{"compound": "Hf₀.₅Zr₀.₅O₂ (Pca2₁) doped with Ti at 6.25% of the cation sublattice", "system": "0 GPa, Hf₁₅Zr₁₅Ti₂O₆₄ quasirandom supercell, single configuration", "method": "PBEsol", "remark": "not checked against measurements", "a-axis lattice parameter [Å]": 5.234, "lattice constant b [Å]": 5.014, "lattice parameter c [Å]": 5.042}
{"compound": "Ni adatom on free-standing 1H-WS₂ monolayer with a W monovacancy", "method": "RPBE on r²SCAN+rVV10 geometries", "remark": "the same calculation in r2SCAN+rVV10 missed its lab check", "binding strength at the deepest site, measured from the isolated atom (positive if bound) [eV]": 6.11, "ΔETS for atom permeation, referenced to the gas-phase atom [eV]": -6.02, "ΔE at the most stable site, relative to an adatom on the defect-free sheet [eV]": -3.74, "energy at the top of the pass-through path measured from the adatom state on the pristine monolayer [eV]": -3.65}